phosphorus at the Σ11 (332)[11̄0] symmetric tilt boundary of body-centered cubic Mo (most stable site, solute coverage of 1 atom per 0.93 nm²) was studied in r²SCAN, where its shortest P–Mo interatomic distance involving the solute equals 2.29 angstrom, its Bader charge of the P solute equals -1.11 e and its site volume of the P solute from Voronoi tessellation equals 13.1 Å³.
Within r²SCAN, P segregant at the coincidence interface between Mo(110) and β-Si₃N₄(0001) (solute at its lowest-energy site, one per 1.05 nm², with Si₃N₄ strained 3.6% and 1.5% to fit a 15:2 surface-cell match at 19.5° rotation) (remark: an idealized interface, with no sites tried inside the Si3N4) is found to have a shortest P–Mo interatomic distance involving the solute of 2.49 angstrom, a shortest P–N interatomic distance involving the solute of 3.22 angstrom, a Bader charge of the P solute of -0.94 e, a magnetic moment of the P solute (Hirshfeld) of 0.00 μ_B and a site volume of the P solute from Voronoi tessellation of 17.0 Å³.